DFT results

rev-vdW-DF2 run on atomic H adsorbed on Al/Sc-terminated Al3Sc(111) precovered with 16.4 Al per nm², 1.16 nm² cell (remark: the surface itself rearranges) finished: shortest bond from adsorbate H to surface Al = 1.60 Å